Computed values

We ran HSE06 on BiSbV2O8 (Pnc2, #30) (remark: doubtful: the cell and its end members may not have kept one structure) and found that its formation energy referenced to the Pbcn phases of BiVO4 and SbVO4 is -2.713 meV atom⁻¹.